First-principles data

amorphous-phase InGaZnO4, Zn atom (bonded to 4 O; to 5 O without the defect; 2.42 Å from the defect) at an O vacancy holding one H (charge -1; as H on metal; the missing O was bonded to 1 In, 1 Ga and 2 Zn; nearest metals Ga at 1.7 Å, Zn at 2.0 Å, Zn at 2.4 Å, In at 3.1 Å and Ga at 3.2 Å) by r2SCAN (remark: not checked against measurements; a learned potential made the glass; it may ionize in a larger cell; metals trap two of the electrons, and in HSE06 such forms are almost never as stable as charge +1; without the cell's charged background, about 0.2 eV higher per unit of positive charge; with the core hole its sign may differ) -> initial-state Zn 1s binding-energy shift (relative to its element's mean in the defect-free film) -0.31 eV, initial-state Zn 1s binding-energy shift (relative to the same atom without the defect) -0.15 eV